Calculated properties

compound & space group & theory & result \\
\hline
HfPtGa6 & R-3m & r2SCAN & first-neighbor distance r(Pt–Ga) 2.45 angstrom; first-neighbor distance r(Hf–Ga) 2.77 angstrom \\
Bi1 Ga1 O6 W1 & P$\bar{3}$1c & r2SCAN & first-neighbor distance r(W–O) 1.92 angstrom; first-neighbor distance r(Ga–O) 1.97 angstrom; first-neighbor distance r(Bi–O) 2.38 angstrom \\
CuCoF$_7$ & Imma, orthorhombic & r²SCAN+U & first-neighbor distance r(Co–F) 1.68 angstrom; first-neighbor distance r(Cu–F) 1.88 angstrom \\
Rh$_2$PtSn & P4/mmm, tetragonal & r2SCAN & first-neighbor distance r(Rh–Pt) 2.78 angstrom; first-neighbor distance r(Rh–Sn) 2.78 angstrom \\
KTlSe & P21/m & r²SCAN+rVV10 & first-neighbor distance r(Tl–Se) 2.91 angstrom; first-neighbor distance r(K–Se) 3.25 angstrom \\
MgSnP$_2$O$_7$ & P2$_1$/c, monoclinic & r2SCAN & first-neighbor distance r(P–O) 1.51 angstrom; first-neighbor distance r(Mg–O) 2.00 angstrom; first-neighbor distance r(Sn–O) 2.20 angstrom \\
Ru2Ir3 & P21/m & r2SCAN & first-neighbor distance r(Ru–Ir) 2.67 angstrom; nearest-neighbour Ru–Ru distance 2.67 angstrom; nearest-neighbour Ir–Ir distance 2.68 angstrom \\
ZrCoNi & Imma, orthorhombic & r2SCAN & nearest-neighbour Co–Co distance 2.40 angstrom; nearest-neighbour Ni–Ni distance 2.46 angstrom; first-neighbor distance r(Zr–Ni) 2.83 angstrom \\
ZrTa$_2$Nb & P4/mmm, tetragonal & r2SCAN & first-neighbor distance r(Ta–Nb) 2.82 angstrom; first-neighbor distance r(Zr–Ta) 3.04 angstrom \\
La$_3$Pd$_7$B$_2$ & R$\bar{3}$m, rhombohedral & r2SCAN & first-neighbor distance r(Pd–B) 2.17 angstrom; nearest-neighbour Pd–Pd distance 2.79 angstrom; first-neighbor distance r(La–Pd) 3.17 angstrom \\
CsPu$_2$Cl$_{11}$ & Ibam, orthorhombic & r²SCAN+U & first-neighbor distance r(Pu–Cl) 2.47 angstrom; first-neighbor distance r(Cs–Cl) 3.64 angstrom \\
Rb3Ag2PdCl9 & P-3m1 & r²SCAN+rVV10 & first-neighbor distance r(Pd–Cl) 2.40 angstrom; first-neighbor distance r(Ag–Cl) 2.54 angstrom; first-neighbor distance r(Rb–Cl) 3.45 angstrom \\